Simulation summary

UB2 (P6/mmm), (10-11) surface, 11.0 Å film / PBEsol+SOC / calculated VBM–CBM gap 0.00 eV; vs measured: bulk UB2 (P6/mmm): band gap = 0 eV (a metal, no gap)
Mg6S5Se (C2/m), (010) surface, 5.5 Å film / HSE12s / calculated VBM–CBM gap 1.56 eV
Ti$_2$WO$_6$ (#162) / HSEsol / calculated VBM–CBM gap 0.00 eV
Fe$_2$GeO$_5$ (#63), (001) surface, t$_{film}$ = 9.4 Å / DFT-PBEsol / calculated VBM–CBM gap 0.00 eV